Calculated properties

RPBE//rev-vdW-DF2 gives the reaction Ru(C2H5)Cp(CO)2* → Ru(cyclo[CCHCHCHCH])(C2H5)(CO)2* + H* on Ru(10-15) precovered with 8.9 NH per nm² (1.69 nm² cell) (remark: it binds differently on the clean surface) an energy of the transition state less that on the clean surface, both relative to the gas of 2.69 eV.
RPBE//rev-vdW-DF2 gives the elementary step CH$_3$CH$_2$I* → CH$_2$CH$_2$I* + H* on CH$_2$CHCH$_2$-covered Mo(110) with 2.7 preadsorbed CH$_2$CHCH$_2$ per nm² (periodic surface cell of 1.12 square nanometres) (remark: the barrier may be too high, as the path starts above the reactants' lowest state; the clean surface's value is doubtful; the saddle is mainly another motion than the bond's breaking; further bonds break past the saddle) an energy of the transition state less that on the clean surface, both relative to the gas of 0.80 eV.